Q: What does PBEsol with a finer k-mesh on r2SCAN+rVV10 geometries give for a shorted capacitor of polar (Pca21) Hf0.5Zr0.5O2 (001) on W(110) and under Mo(110) (8 cation planes thick, ordered alloy, bcc W and bcc Mo strained to fit the film, abrupt single-domain model, polarization counted from cubic fluorite, polarized toward the top interface) (remark: the same calculation in HSE06 missed its lab check)?
A: The electron barrier Φe at the interface with negative bound polarization charge is 1.32 eV, the electron injection barrier at the electrode to which the polarization points is 1.20 eV, the hole barrier height for polarization directed away from the interface is 2.72 eV and the Φp (P pointing toward the interface) is 2.84 eV.

Q: What does HSE06 band edges on the r2SCAN+rVV10 line-up give for tetragonal (P4mm) PbTiO3(001) sandwiched between short-circuited Pt(001) electrodes (TiO2-terminated film of 17 cation planes under -2% biaxial strain, fcc Pt electrodes coherently strained to the film, sharp interfaces, monodomain) (remark: this method missed its lab check)?
A: The electron barrier Φe at the interface with negative bound polarization charge is 1.74 eV, the electron injection barrier at the electrode to which the polarization points is 1.96 eV, the hole barrier height for polarization directed away from the interface is 1.28 eV and the Φp (P pointing toward the interface) is 1.06 eV.

Task: estimate the PBEsol on r2SCAN+rVV10 geometries result for a shorted capacitor of polar (Pca21) Hf0.5Zr0.5O2 (001) between Mo(110) electrodes (8 cation planes thick, ordered alloy, bcc Mo strained to fit the film, abrupt single-domain model, polarization counted from cubic fluorite, with 1/2 O added for each outermost cation at its top interface, polarized toward the top interface) (remark: the same calculation in HSE06 missed its lab check).
Answer: electron barrier Φe at the interface with negative bound polarization charge 1.34 eV, electron injection barrier at the electrode to which the polarization points 1.27 eV, hole barrier height for polarization directed away from the interface 2.70 eV and Φp (P pointing toward the interface) 2.77 eV

Q: What does PBEsol with a finer k-mesh on r2SCAN+rVV10 geometries give for a P4mm PbTiO3(001) slab between two SrO-terminated SrIrO3(001) electrodes held at the same potential (abrupt interfaces, cubic-phase perovskite SrIrO3 strained to match a single-domain, TiO2-terminated film of 17 cation planes) (remark: the same calculation in HSE06 missed its lab check; carriers spilled into the film in r2SCAN+rVV10, so barriers and fields reflect a pinned band edge, not the interface)?
A: The electron barrier Φe at the interface with negative bound polarization charge is 1.08 eV, the electron injection barrier at the electrode to which the polarization points is -0.12 eV, the hole barrier height for polarization directed away from the interface is 0.52 eV and the Φp (P pointing toward the interface) is 1.73 eV.